orthorhombic GdMnIn4 [Cmcm] was studied in PBE+U, where its largest spin moment on one atom equals 7.010 μB.

Within MACE-MPA-0 (machine-learned potential), NaLaTi2O6 [P4/mmm] is found to have a volume of 12.0 Å³/atom.